DFT results

formula & symmetry & case & method & remark & result \\
\hline
Ga$_{3}$AlN$_{3}$P & No. 160 & -1% isotropic strain within the (0001) plane & DFT (r2SCAN) & - & strain energy 3.111 meV atom⁻¹; half-trace of the in-plane stress tensor (compression negative) -3.724 GPa \\
Al$_{4}$P$_{3}$As & No. 38 & -3% isotropic strain within the (010) plane & DFT (r2SCAN) & - & strain energy 22.14 meV atom⁻¹; half-trace of the in-plane stress tensor (compression negative) -5.689 GPa \\
Li$_{2}$HgSnSeTe$_{3}$ & No. 8 & ε_[010] = +1.6%, uniaxial & DFT-LDA & - & strain energy 0.897 meV atom⁻¹; longitudinal stress in uniaxial tension (+) or compression (−) 0.617 GPa \\
10H-silicon carbide & No. 156 & +1% isotropic strain within the (10$\bar{1}$0) plane & GFN1-xTB (tight binding) & - & strain energy 3.155 meV atom⁻¹; half-trace of the in-plane stress tensor (compression negative) 4.418 GPa \\
Ti3Co2Cu & P4/mmm & +3% biaxial strain in the (001) plane, other dimensions held & PET-OMat-S (machine-learned potential) & - & strain energy 22.30 meV atom⁻¹; half-trace of the in-plane stress tensor (compression negative) 8.409 GPa \\
Mg$_{6}$SSe$_{2}$Te$_{3}$ & No. 6 & -1.2% isotropic strain within the (100) plane & DFT (PBEsol) & - & strain energy 1.529 meV atom⁻¹; half-trace of the in-plane stress tensor (compression negative) -0.708 GPa \\
GaAlNP & No. 156 & -2.25% axial strain along [11$\bar{2}$0] at fixed cross-section & DFT (PBEsol) & - & strain energy 4.338 meV atom⁻¹; longitudinal stress in uniaxial tension (+) or compression (−) -4.360 GPa \\
SeS (selenium monosulfide) & No. 1 & +3% isotropic strain within the (010) plane & r2SCAN+D3(BJ) & doubtful: it relaxed to a cell whose proportions differ from the given one's by over 8% & strain energy 7.835 meV atom⁻¹; half-trace of the in-plane stress tensor (compression negative) 1.626 GPa \\
ScAlN$_{2}$ & No. 141 & +0.75% isotropic strain within the (001) plane & DFT (PBEsol) & - & strain energy 1.271 meV atom⁻¹; half-trace of the in-plane stress tensor (compression negative) 2.907 GPa \\
MgCu$_{2}$In$_{2}$S$_{5}$ & No. 8 & +1.5% isotropic strain within the (010) plane & DFT (PBEsol) & - & strain energy 3.508 meV atom⁻¹; half-trace of the in-plane stress tensor (compression negative) 1.744 GPa \\
Bi2OS2 & P4/nmm & +4.5% shear strain between [001] and [100] & DFT-LDA & - & strain energy 2.401 meV atom⁻¹; tangential stress 0.795 GPa \\
SrCaYAgSe$_{4}$ & No. 10 & (001) biaxial strain, ε$_{∥}$ = +1.6%, ε$_{⊥}$ = 0 & DFT (PBEsol) & - & strain energy 5.138 meV atom⁻¹; half-trace of the in-plane stress tensor (compression negative) 1.967 GPa \\